1. MoO2I2* + B* → MoO2I* + BI* on Mo(321) (16.2 B/nm² precoverage), slab area 1.11 × 10⁻¹⁴ cm² per cell: RPBE//rev-vdW-DF2 (remark: the search may have missed a lower arrangement of the layer; the clean surface's value is doubtful) energy of the transition state less that on the clean surface, both relative to the gas 3.40 eV
2. the reaction HCHO* → HCO* + H* on Ru(0001) precovered with 1.3 cod per nm², 1.59 nm² cell, cod: 1,5-cyclooctadiene: rev-vdW-DF2 (remark: this method missed its lab check on clean surfaces' barriers; the clean surface's cell may differ in width) energy of the transition state less that on the clean surface, both relative to the gas 0.07 eV
3. the reaction Rh(EtCp)(cod)* → Rh(EtCp)* + cod* on Rh(111) precovered with 10.2 H per nm², 1.57 nm² cell, cod: 1,5-cyclooctadiene: rev-vdW-DF2 (remark: this method missed its lab check on clean surfaces' barriers; DFT didn't follow the whole path; the clean surface's value is doubtful) energy of the transition state less that on the clean surface, both relative to the gas 0.11 eV
4. Ir(acac)(CO)2* → Ir(CH3C(O)CC(CH3)O)(CO)2* + H* on Ir(111) with 5.6 preadsorbed NH per nm², 1.61 nm² cell, acac: acetylacetonate: RPBE//rev-vdW-DF2 (remark: the layer has a lower arrangement that the search missed; the barrier may be far too high, as the path may not begin at the reactant's lowest pose; the layer rearranges into a higher form than its reference, and a lower one may exist; the search may have missed a lower arrangement of the layer; it binds differently on the clean surface) energy of the transition state less that on the clean surface, both relative to the gas 1.21 eV